DFT-HSE06 gives Hf3ZrO8 (Amm2) a theoretical widest gap near the Fermi level of 6.041 eV and a theoretical gap between filled and empty levels of 6.041 eV. DFT-PBE predicts that a N atom occupying an O lattice site (3-fold site) in ZnSnO2 (Pm) (12.5% N) (remark: doubtful: the moment doesn't fit the electron count, so bands are partly filled on this k-mesh) has a net spin moment of the cell of 0.797 μB and a largest spin moment on one atom of 0.140 μB. DFT-PBEsol predicts that the (0001) corundum-type indium(III) oxide surface (R-3c) (7.3 Å film) has an electron affinity of 5.2 eV. Measurements on In2O3 (Ia-3) find an electron affinity of 4.5 eV. HSEsol gives a sheet of SnGe3N2Br2 (remark: doubtful: it includes the strain energy of another functional's geometry) an energy of mixing from Sn2NBr and Ge2NBr as such sheets of 19.85 meV/atom. DFT-PBE gives the (11-20) LiAlPI surface (R3m) (6.3 Å film) (remark: doubtful: the cells may differ in a second way, such as a distortion that only some of them made, so their differences needn't come from the stated change) an electron affinity of 3.2 eV. DFT-PBEsol gives a neutral vacancy on the As sublattice in Ga3P2As (P-4m2) (24-atom cell) (remark: doubtful) a net spin moment of the cell of 0.335 μB and a largest spin moment on one atom of 0.034 μB. DFT-PBEsol gives the (001) WMo2 surface (Fmmm) (20.0 Å film) a surface energy of 3.2 J/m2. MACE-MPA-0 (machine-learned potential) gives the (110) surface of LaLuN2 (P4/mmm) (7.5 Å film) a surface energy of 0.5 J/m2. DFT-PBE gives the (11-20) surface plane of copper chromium disulfide (CuCrS2) (R3m) (5.2 Å film) a work function of 4.8 eV. DFT (LDA) gives Sb substituting for S (site 1 of 2) in MoSeS (P-3m1) (1 in 12) a substitution energy of 2.5 eV. PBE0@PBE predicts that a 2D form of MgPbO2 (P4mm) (2 layers) has an electron affinity of 1.9 eV. DFT-r2SCAN predicts that the (101) surface of Zr2Ni (I4/mcm) (10.0 Å film) has a surface energy of 1.9 J/m2. PBEsol+D3 predicts that SnCd2Se2Te (P3m1) has a density of states within about 0.4 eV of the Fermi level of 0.140 states/eV per atom. DFT-r2SCAN gives Ge2SbAuTe5 (P3m1) a density of states within about 0.4 eV of the Fermi level of 0.512 states/eV per atom. DFT-PBEsol predicts that the (110) InGaS3 surface (C2/m) (11.0 Å film) has an ionization potential of 5.6 eV. DFT-r2SCAN gives a sheet of W2MoS4Se2 an electron affinity of 4.0 eV.